When a (310) slab of hafnium vanadium oxide HfVO4 (I4_1md, tetragonal) (2 O termination above O, O, HfV and 2 O, from the bulk band edges) is calculated with r2SCAN+U, the E_vac − E_VBM is 6.0 eV. When a Fe-for-Ga substitution in gallium aluminum nitride GaAl2N3 (Cc, monoclinic) is calculated with r2SCAN with HSE06 band edges, the zero-phonon line (ZPL) for hole capture at q = -1 is 3.61 eV, the reorganization energy for hole capture by the q = -1 defect is 0.53 eV, the average phonon energy for hole capture in charge state -1 is 83 meV, the lower limit of the Huang-Rhys parameter for hole capture at q = -1 is 6.4, the classical activation barrier to radiationless hole capture at a centre of charge -1 is 4.41 eV and the peak emission energy Eem for hole capture at charge -1 (if radiative) is 3.07 eV.